Computed values

V₂Ru₂CoPt₃ (space group #69) / GGA-PBEsol (remark: doubtful: the cell and its end members may not have kept one structure) / enthalpy of mixing ΔH_mix from the P4/mmm end members VRuPt₂ and VRuCo₂: 0.155 meV atom⁻¹